[r2SCAN] IrSn₂ in Fm3̄m: dν/dP of the highest-wavenumber mode = 3.0 cm-1/GPa, mode gamma of the highest-energy phonon = 2.60, γ_min for phonon modes with ω ≥ 50 cm-1 = 2.6, bulk modulus B = 129 GPa